(100) Ir4 Ru5 surface (space group I4/mmm), thickness t = 16.1 Å; r2SCAN+SOC; average DOS within approximately ±0.2 eV of the Fermi level 1.092 states/eV per atom
TaRhNiCu (space group I-4m2), (100) surface, 5.7 Å film; HSE06; average DOS within approximately ±0.2 eV of the Fermi level 0.647 states/eV per atom
Pt5Au4 (space group I4/mmm); LDA; average DOS within approximately ±0.2 eV of the Fermi level 0.789 states/eV per atom
(100) Au1 Hf2 Ni2 surface (space group P4/mbm), thickness t = 6.9 Å; LDA; average DOS within approximately ±0.2 eV of the Fermi level 0.663 states/eV per atom
Fe1 Sc5 (space group C2/m); r²SCAN; average DOS within approximately ±0.2 eV of the Fermi level 1.055 states/eV per atom
(100) Sc2 Zn1 surface (space group Pnma), thickness t = 12.3 Å; r2SCAN-L; average DOS within approximately ±0.2 eV of the Fermi level 0.877 states/eV per atom
Ag1 F5 Fr1 (space group C2/m); OFR2; average DOS within approximately ±0.2 eV of the Fermi level 0.077 states/eV per atom
Hf1 S8 Sn1 V2 (space group Pm), two-dimensional structure, number of layers: 2; rev-vdW-DF2; average DOS within approximately ±0.2 eV of the Fermi level 0.452 states/eV per atom; spin polarization near E_F 75.62 %; highest spin magnetic moment among all atomic sites 1.035 Bohr magnetons
(001) Mn1 Sb1 Te1 surface (space group P2_1/c), thickness t = 8.9 Å; GGA-PBEsol (remark: doubtful); average DOS within approximately ±0.2 eV of the Fermi level 0.528 states/eV per atom; spin polarization near E_F 4.04 %; highest spin magnetic moment among all atomic sites 3.155 Bohr magnetons
(110) ordered Ta0.6Nb0.4W surface (space group P2/m), thickness t = 4.7 Å; GGA-PBEsol; average DOS within approximately ±0.2 eV of the Fermi level 0.991 states/eV per atom
(110) Ni1 Si1 surface (space group Pmmn), thickness t = 8.8 Å; GGA-PBEsol; average DOS within approximately ±0.2 eV of the Fermi level 0.248 states/eV per atom
Ga3 Pt1 Ru2, (010)-oriented film, ~13 Å thick ({110} of the parent cubic lattice), outermost Ru replaced by Ir; r²SCAN; average DOS within approximately ±0.2 eV of the Fermi level 0.238 states/eV per atom
(110) Al3 Y4 Zn1 surface (space group P4/mmm), thickness t = 7.5 Å; GGA-PBEsol (remark: doubtful); average DOS within approximately ±0.2 eV of the Fermi level 1.017 states/eV per atom
(110) Ir1 Pt1 W2 surface (space group P4/mmm), thickness t = 3.9 Å; r2SCAN+rVV10+SOC (remark: doubtful); average DOS within approximately ±0.2 eV of the Fermi level 0.688 states/eV per atom
(11-20) C2 Ge1 S1 Zr4 surface (space group P-6m2), thickness t = 5.0 Å; r²SCAN; average DOS within approximately ±0.2 eV of the Fermi level 0.502 states/eV per atom
Pt1 Te1 Y2, (11-20)-oriented film, thickness: approx. 10 Å, indexing: ordered cell, substitution: Sn for outermost Pt; LDA; average DOS within approximately ±0.2 eV of the Fermi level 0.780 states/eV per atom